Simulation summary

crystal; symmetry; case; method; result
rhombohedral SrMgCuZn; #160; -; HSE06 hybrid DFT; lowest zone-center optical phonon frequency (negative if imaginary) 73.07 1/cm
cubic RbLiO; #216; -; DFT (PBEsol); "index of refraction n for 193 nm light 1.646; extinction coefficient κ (λ = 193 nm) 0.970; long-wavelength index of refraction (isotropic average) 1.887; birefringence Δn (n_e − n_o) 0.000"
orthorhombic ordered Ba₀.₂₅Sr₀.₅Ca₀.₂₅O; #65; (001) biaxial strain, ε = -1.6%; B3LYP; calculated bandgap energy 4.6 eV
orthorhombic ordered Rb₀.₅Li₀.₅Br; #71; external pressure of 3 GPa; r2SCAN meta-GGA; "largest Br–ligand distance in the first coordination shell 2.471 Å; ΔV/V_0 -12.21 %"